Calculated properties

HSE06 gives CaIn2P2 (P6_3/mmc) a theoretical band gap of 1.16 eV.
r²SCAN+rVV10 with HSE06 band edges predicts that SnO/WSTe bilayer (remark: this method failed a lab check: barrier for holes) has a hole barrier from the lower sheet into the upper of 1.46 eV.
HSE06 with r²SCAN's spin-orbit shift predicts that Mo0.25W0.75Se2/WTe2 bilayer has a theoretical lower sheet's gap of 1.14 eV and a theoretical upper sheet's gap of 1.74 eV.
r²SCAN+rVV10 gives a Ca (111)/PoO2 (111) junction a shortest distance across of 2.23 Å and an interface dipole of -1.17 eV.
r²SCAN+rVV10 predicts that a Zr3Te (110)/Zr2InN (0001) junction has a work of separation of 3.74 J/m², a shortest distance across of 2.92 Å and a contact potential of -1.04 eV.
r²SCAN+rVV10 with HSE06 band edges gives MgI2/Bi2Te2S bilayer (remark: this method failed a lab check: barrier for holes) a hole barrier from the lower sheet into the upper of 1.13 eV.
HSE06 + SOC gives the In0.4375Al0.25Ga0.3125P/In0.4375Ga0.5625As heterojunction, (001) orientation, at the in-plane lattice constant of GaAs an electron barrier from the first layer into the second of -0.616 eV, a hole barrier from the first layer into the second of -0.769 eV, a theoretical first layer's gap of 2.17 eV and a theoretical second layer's gap of 0.784 eV.
r²SCAN+rVV10 gives an AlSb (110)/Ga7Te10 (01-12) junction a work of separation of 0.577 J/m², a shortest distance across of 2.50 Å and an interface dipole of -0.402 eV.
r²SCAN+rVV10 with HSE06 band edges predicts that a PaAs2 (001)/monoclinic Al2O3 (100) Schottky contact (remark: this method failed a lab check: a barrier's change between two metals on one substrate) has an electron barrier of 3.53 eV and a hole barrier of 3.11 eV.
r²SCAN+rVV10 with HSE06 band edges predicts that a Cd (0001)/rhombohedral GeTe (11-20) Schottky contact (remark: this method failed a lab check: a barrier's change between two metals on one substrate) has an electron barrier of 0.327 eV.
r²SCAN+rVV10 predicts that P63/mmc K3As(0001) on Fd-3m Si(111), fit 2 has a shortest distance across of 2.35 Å.
HSE06 with r²SCAN's spin-orbit shift gives MoTe2/Mo0.5W0.5S2 bilayer a theoretical lower sheet's gap of 2.05 eV and a theoretical upper sheet's gap of 1.37 eV.
HSE06 + SOC predicts that the Zn0.375Cd0.625S0.0625Se0.9375/AlAs0.5Sb0.5 heterojunction, (110) orientation, at the in-plane lattice constant of InP has a hole barrier from the first layer into the second of -1.00 eV, a theoretical first layer's gap of 1.66 eV and a theoretical second layer's gap of 1.52 eV.
r²SCAN+rVV10 gives an In (110)/Nb4N5 (100) junction, fit 4 a work of separation of 1.33 J/m², a shortest distance across of 2.39 Å and a contact potential of 0.898 eV.
r²SCAN+rVV10 gives a Cu3Sn (021)/Sb (0001) junction a work of separation of 0.761 J/m², a shortest distance across of 2.58 Å and a contact potential of 0.299 eV.
r²SCAN+rVV10 gives a rhombohedral CuAlO2 (01-12)/BAs (110) junction a work of separation of 0.464 J/m², a shortest distance across of 1.48 Å and an interface dipole of -0.690 eV.